First-principles data

When the (10-10) surface of Mg2LaAu4Zn (R-3m) (6.5 Å film) is calculated with r²SCAN+D3(BJ), the E_surf is 1.29 J/m².
When TiCrC (112̄0) (R3m) (10.3 Å thin film) is calculated with DFT-LDA (remark: doubtful: it includes the strain energy of another functional's geometry), the E_surf is 3.25 J/m².
We ran DFT-LDA on HfCoAl₂ (001) (Cmcm) (6.6 Å thin film) (remark: doubtful: it includes the strain energy of another functional's geometry) and found that its E_surf is 2.35 J/m².
We ran PET-MAD-S 1.6 (machine-learned potential) on the (100) surface of ZnTe (P42/mnm) (11.1 Å film) and found that its E_surf is 0.21 J/m². Experiment gives ZnTe (F-43m) a surface energy of 0.56 J/m² ((110) face, fracture energy, fracture experiments).